With r²SCAN-D4/SMD//B3LYP-D4, we obtain for H3O⁺-assisted cleavage of the Y–O bond by HF in water for the YF2(H2O)-OY(OH)2(H2O) cluster model of Y2O3 (3 more waters included explicitly, 1 mol dm⁻³ etchant with its components already associated, metal first takes up the new ligand) (remark: this method missed its lab check; the change with temperature is unreliable; the metal has fewer neighbors than in many solids, so may react far more easily than its film; the metal may hold too few waters; ωB97M-V's barriers on metals are below measured ones; forms with a further bridge, which can be much lower, were left out) a log10 of the Eyring rate per bond in s⁻¹ (80 °C, 1 mol/L of preassociated etchant) of 7.5.
Calculations on solid Zr(C5H4SiMe3)(C7H7) (C5H4SiMe3 has SMILES C[Si](C)(C)c1cc[cH-]c1, C7H7 has SMILES C1=CC=C[CH-]C=C1) (molecular crystal, space group P21/c, 4 formula units per primitive cell) with PBE0-D4//rev-vdW-DF2 (remark: the same calculation in rev-vdW-DF2 missed its lab check on differences between like compounds; melting and decomposition are ignored; this method overstates metal-organics' vapor pressures, on average over tenfold) yield a log10 of the vapor pressure in Pa (25 °C) of 0.1, a log10 of the vapor pressure in Pa (75 °C) of 2.5, a log10 of the vapor pressure in Pa (125 °C) of 4.3, a log10 of the vapor pressure in Pa (175 °C) of 5.6 and a sublimation temperature at a vapor pressure of 1 Torr of 340 K.
With r²SCAN+rVV10, we obtain for the point defect Mn_i in 2H-tungsten diselenide (P63/mmc, no. 194) a Bader charge of the Mn atom (defect charge +2) of 1.21 e, a Bader charge of the Mn atom (defect charge +1) of 1.05 e, a Bader charge of the Mn atom (defect charge 0) of 0.75 e and a Bader charge of the Mn atom (defect charge -1) of 0.69 e.
With ωB97M-V/C-PCM//B3LYP-D4, we obtain for the wet-etch step in which HF in water breaks the Si-O bond of the SiO2 cluster model Si(OSiH3)F2-OSiH3 (associative pathway, 3 additional explicit waters, etchant concentration 1 mol/L) (remark: this method missed its lab check; in ωB97M-V/SMD it lies below a neighboring minimum, so is no barrier from that side) a Gibbs energy of the second transition state relative to the separated reactants (H transfer, 25 °C) of 38.0 kJ/mol.
With r²SCAN+rVV10, we obtain for an inhibitor layer of (dimethylamino)trimethylsilane (bound by SiMe3(NMe2) → SiC3H9* + C2H6N*, opening a bond of the surface) on a-Si3N4 surface at coverages of 4.3 nm⁻² for F and 4.3 nm⁻² for NH (1.16 nm² supercell) (remark: this method missed its lab check on layers' densities and losses; another form might fill its gaps; one patch of a glass that a learned potential made; the slab has a lower form; this layer may not form) a saturation coverage (until sites run out or further molecules gain over 0.6 eV less than the first) of 0.9 molecules per nm².
Calculations on the reaction Mo((CH3)3CN)2Cl2* + B* → Mo((CH3)3CN)2Cl* + BCl* on Mo(110) with RPBE//rev-vdW-DF2 (remark: the barrier may be far too high, as the path may not begin at the reactant's lowest pose) yield an activation barrier from the separately adsorbed reactants of 1.59 eV.
Calculations on an O vacancy near the interface of nitrided SiO2 on the polar faces of 4H-SiC (3.9 Å into the amorphous SiO2 from interface 1, the Si face, (0001), of 4H-SiC against nitrided SiO2, at a site bonded to 2 Si) with TASK (remark: one site in one model; not converged with the cell's size; the same calculation in HSE06 missed its lab check) yield an effective correlation energy U (charge +1) of -1.15 eV.
With r²SCAN with HSE06 band edges, we obtain for the point defect C_i in anatase titanium dioxide (under the most favourable growth conditions for the dopant, Δμ_C = 0 eV relative to the elemental phase) (remark: a lower state may be missing; not checked against measurements) a formation energy with Fermi level at valence band top (charge +4) of -8.93 eV, a formation energy with Fermi level at valence band top (charge +2) of -1.77 eV, a formation energy with Fermi level at valence band top (charge 0) of 5.05 eV and a formation energy with Fermi level in mid gap of -1.67 eV.
Calculations on a Zn atom (neighbours O at 1.87, 2.10, 2.21 and 2.30 Å; H at 1.67 Å; nearest metal Zn at 2.62 Å; 1.67 Å from the defect) at interstitial H (charge -1; as H on metal; nearest metals Zn at 1.7 Å, Zn at 1.7 Å, Zn at 2.4 Å, Zn at 2.5 Å and Zn at 3.0 Å) in a-InGaZnO4 model prepared by cooling at 270 K/ps with LAK on r²SCAN geometries (remark: such values missed their lab check; a learned potential made the glass; usually not the lowest form at this charge; the sign means little, as η is near 1) yield a quadrupole coupling C_Q of ⁶⁷Zn of -36.8 MHz and a field-gradient asymmetry η of 0.97.
With LDA, we obtain for Ba-doped antipolar orthorhombic Pbca ZrO2 with 3.12% Ba on the cation sites and 1.56% charge-compensating O vacancies on the O sites (Zr31BaO63 SQS supercell, one configuration, matched to the polar phase's (001) plane at +2% biaxial strain, own lowest-energy orientation) (remark: not checked against measurements) a shortest edge of the pseudocubic cell of 4.916 Å, a middle edge of the pseudocubic cell of 5.117 Å and a longest edge of the pseudocubic cell of 5.337 Å.
With r²SCAN with HSE06 band edges, we obtain for interstitial Zn in β-Ga2O3 (C2/m) (with the pure elements as reservoirs) (remark: a lower state may be missing; not checked against measurements) a formation energy with Fermi level in mid gap of 0.38 eV and a most stable charge with Fermi level in mid gap of 2 e.
With PBE0-D3(BJ), we obtain for the gas-phase reaction Cu(acac)(CO) → Cu(acac) + CO (acac: acetylacetonato) (remark: this method missed its lab check) a bond dissociation enthalpy at 298 K of 160.2 kJ/mol and a reaction entropy at 298 K and 1 bar of 147 J/(mol K).
With ωB97X-D3(BJ), we obtain for the gas-phase ligand exchange SiH2Cl2 + SiH2Cl2 → SiHCl3 + SiH3Cl a Si-H distance (reacting bond in the reactant) of 1.47 Å, a Si-H Mayer bond order (reacting bond in the reactant) of 0.94, a Si-Cl distance (reacting bond in the reactant) of 2.04 Å, a Si-Cl Mayer bond order (reacting bond in the reactant) of 1.18 and a Hirshfeld charge on the Si in the reactant of 0.35 e.
With optB88-vdW//r²SCAN+rVV10, we obtain for the reaction Ru(PhEt)(Et-chd) → Ru(PhEt)* + Et-chd* (Ru(PhEt)(Et-chd) = (1-ethyl-1,4-cyclohexadiene)(ethylbenzene)ruthenium) at a full inhibitor layer of (dimethylamino)trimethylsilane (bound by SiMe3(NMe2) → SiC5H14N* + ½ H2; 1.9 per nm²) on Ru (0001), bare (1.57 nm² supercell) (remark: not checked against measurements; a spectator ligand has slipped on or left its metal; the inhibitors move aside, over an unknown barrier) a reaction energy (from the separated reactants to the adsorbed products) of -1.09 eV.
Calculations on the reaction [C6H5N]H* + MoCl5 → [C6H5N]MoCl4* + HCl at a full inhibitor layer of aniline (bound by aniline → C6H6N* + H*; 1.4 per nm²), less one molecule per cell, on dried amorphous SiO2, with strained, exposed Si and 1.4 free OH per nm² (1.45 nm² cell, gas at 10 Pa) with transition-state theory on r²SCAN+rVV10 (remark: not checked against measurements; one patch of a glass that a learned potential made; the slab has a lower form; with estimated vibrations) yield a log10 of the prefactor of the reaction from the adsorbed state in s⁻¹ (400 °C) of 13.2 and a log10 of the rate constant of the reaction from the adsorbed state in s⁻¹ (400 °C) of -1.3.
With r²SCAN+rVV10, we obtain for polar orthorhombic (Pca21) HfO2 with Ce on 6.25% of the cation sites ((111)-oriented film at +3% epitaxial strain, biaxial, one Hf30Ce2O64 special quasirandom structure, uniform switching through the t-phase) (remark: this method missed its lab check; the tetragonal structure is distorted; real films switch at far lower fields) an intrinsic coercive field from the path's steepest slope (forward) of 7.1 MV/cm and an intrinsic coercive field from the path's steepest slope (backward) of 23.8 MV/cm.
Calculations on an O vacancy near the interface of SiO2 on the polar faces of GaN (2.7 Å into the amorphous SiO2 from interface 2, the N face, (000-1), of GaN against SiO2, at a site bonded to 2 Si) with HISS (remark: one site in one model; not converged with the cell's size; the same calculation in HSE06 missed its lab check) yield an effective correlation energy U (charge +1) of -1.31 eV.
With CCSD(T)//ωB97X-D3(BJ), we obtain for the gas-phase ion-pair formation e⁻ + SnHI → SnH⁺ + I⁻ + e⁻ (remark: not checked against measurements) a thermochemical threshold energy at 0 K of 6.99 eV.
With scalar-relativistic PBE0, we obtain for an isolated pair of neutral Kr and Hg atoms (lowest electronic state found, spin-unrestricted) (remark: unlike r2SCAN's) a net number of unpaired spins (0.45 Å apart) of 2 and a net number of unpaired spins (0.7 Å apart) of 0.00.
With ωB97M-V//ωB97X-D3(BJ), we obtain for the MoOBr + Br⁻ channel of DEA to gaseous MoOBr2 (remark: not checked against measurements) a thermochemical threshold energy at 0 K of 0.50 eV.
With r²SCAN+rVV10, we obtain for Zr-substituted wurtzite Zn0.67Mg0.33O (cation-site fraction 2.08%) with compensating cation vacancies (cation-site fraction 2.08%) (cell and ions relaxed to zero stress, single Zn30Mg16ZrO48 SQS cell) a mean Born effective charge of O (perpendicular to c) of -1.97 e and a mean Born effective charge of O (along c) of -2.05 e.
Calculations on monoclinic Hf2NiP (P21/m, no. 11) (at the r2SCAN equilibrium geometry, lattice constants ordered b < a < c) with HSE06 + Boltzmann transport with a constant mean free path (remark: not checked against measurements) yield a transverse orbital magnetoresistance Δρ/ρ (averaged over three axes, with field times mean free path at 100 T nm) of 2.0 %, a transverse orbital magnetoresistance Δρ/ρ (averaged over three axes, with field times mean free path at 1000 T nm) of 48 %, a longitudinal orbital magnetoresistance Δρ/ρ (averaged over three axes, with field times mean free path at 100 T nm) of 0.93 % and a longitudinal orbital magnetoresistance Δρ/ρ (averaged over three axes, with field times mean free path at 1000 T nm) of 24 %.
With PBEsol on rescaled r²SCAN geometries, we obtain for O trapped at a vacancy of Ti in TiSi (Pnma) (O next to 1 Si and 2 Ti, including the vacancy's formation, O taken from H2O with release of H2, removed Ti referred to the pure element) (remark: not checked against measurements) a solution energy (without zero-point energy) of 3.70 eV and a solution energy (with zero-point energy from r2SCAN) of 3.47 eV.
Calculations on the point defect As_Hf in m-hafnium oxide (using elemental reference phases for the atomic chemical potentials) with r²SCAN with HSE06 band edges (remark: not checked against measurements) yield a formation energy with Fermi level in mid gap of 8.30 eV and a most stable charge with Fermi level in mid gap of -1 e.